Computed values

When Tl2SrTa2O7 [I4/mmm] is calculated with r2SCAN, the mean electron effective mass is 0.47 m_e.